First-principles data

[HLE17] AsOF (Pna21), neutral F vacancy, 24-atom cell: cell spin magnetic moment = 1.039 μ_B, max. atomic spin moment m_s = 0.467 μ_B
[optB86b-vdW] InCuSiO₄ (Imma, #74), substitutional Ga on the Si site (Ga_Si), 1 of 6 replaced: cell spin magnetic moment = 0.937 μ_B, max. atomic spin moment m_s = 0.250 μ_B
[r2SCAN+rVV10] Mn₂MgP₂O₈F₂ (P-1, #2), substitutional Sn on the P site (Sn_P), 1 of 4 replaced: cell spin magnetic moment = 1 μ_B, max. atomic spin moment m_s = 3.366 μ_B
[r2SCAN+D3(BJ)-ATM] BiNbO4 (P-1), Mo substituting for Bi (6-fold site), 1 in 4: cell spin magnetic moment = 3 μ_B, max. atomic spin moment m_s = 1.859 μ_B